Q: What does r2SCAN meta-GGA give for TlHf2H in P4/nmm, tetragonal?
A: The magnetization M is 0.00 Bohr magnetons per atom.

Task: estimate the HSE06 hybrid DFT result for Al2ZnCuSi3BN8 in P-4, tetragonal.
Answer: magnetization M 0.00 Bohr magnetons per atom

Q: What does r2SCAN meta-GGA give for Ca2GaO5B in Ima2, orthorhombic?
A: The magnetization M is 0.00 Bohr magnetons per atom.

Task: estimate the r2SCAN meta-GGA result for InReTaTi in P4/nmm, tetragonal.
Answer: magnetization M 0.00 Bohr magnetons per atom

Task: estimate the r2SCAN meta-GGA result for CdAs2 in I4_122, tetragonal.
Answer: magnetization M 0.00 Bohr magnetons per atom

Task: estimate the r2SCAN+rVV10 result for MoK2O4 in C2/m, monoclinic.
Answer: magnetization M 0.00 Bohr magnetons per atom

Q: What does r2SCAN+rVV10 give for RbSbO3 in Pnn2, orthorhombic?
A: The magnetization M is 0.00 Bohr magnetons per atom.

Task: estimate the optB86b-vdW result for SnGeTeSe in Pmc21.
Answer: magnetization M 0.00 Bohr magnetons per atom

Task: estimate the DFT (PBEsol) result for CuBa in P6_3/mmc, hexagonal.
Answer: magnetization M 0.00 Bohr magnetons per atom

Task: estimate the r2SCAN meta-GGA result for In2Mg3O6 in C2/m, monoclinic.
Answer: magnetization M 0.00 Bohr magnetons per atom

Task: estimate the r2SCAN+U result for MnCdTeO6 in P312, trigonal (remark: the magnetic order is undecided).
Answer: magnetization M 0.33 Bohr magnetons per atom

Q: What does r2SCANh give for RhScTe in F-43m, cubic?
A: The magnetization M is 0.00 Bohr magnetons per atom.